reaction (1/2) Mo₂Cl₁₀(cr) → MoCl₅(g), molecular crystal, space group C2/m, 3 formula units per primitive cell by r²SCAN-D4//rev-vdW-DF2 (remark: the same calculation in rev-vdW-DF2 missed its lab check on differences between like compounds; the crystal's electronic state is unsure) => vibrationless sublimation energy Δ_subE at 0 K 82.8 kJ mol⁻¹, Δ_subH at 298 K 78.0 kJ mol⁻¹